compound, symmetry, functional, ratio of absorption cross-section to particle volume for a small sphere suspended in water at wavelengths of 400 to 700 nm [μm²/μm³], ratio of absorption cross-section to particle volume for a small sphere suspended in water at wavelengths of 700 to 1350 nm [μm²/μm³]
RhIrGa4, I41/amd, DFT-r2SCAN, 24, 2.8
TbMn2Si2, I4/mmm, DFT-r2SCAN, 15, 5.4
CaRuIrC2, I-4m2, DFT-r2SCAN, 13, 9.0
ZrCuInGa, Pmmm, DFT-r2SCAN, 12, 6.5
GdNi3, R-3m, DFT-r2SCAN, 15, 3.9
SrMgInSn2, I-4m2, DFT-r2SCAN, 9.6, 4.9
Zr12In3Ga, P4/mmm, DFT-r2SCAN, 15, 4.4
Ce2IrIn8, P4/mmm, DFT-r2SCAN, 17, 4.5
Ir4InB4, P42/n, DFT-r2SCAN, 11, 4.7
Mg4Pd2InGa, P-6m2, DFT-r2SCAN, 17, 5.4
Ca3La3Ge4, Amm2, DFT-r2SCAN, 15, 3.8
Sc6CoRu, I4/mmm, DFT-r2SCAN, 16, 7.1
Sc3Ni8Zn, R3m, DFT-r2SCAN, 17, 3.8
BaScMgPt2, I-4m2, DFT-r2SCAN, 21, 6.6
YPdAl3, P21/m, DFT-r2SCAN, 15, 5.9
UNi5, F-43m, DFT-r2SCAN, 12, 3.2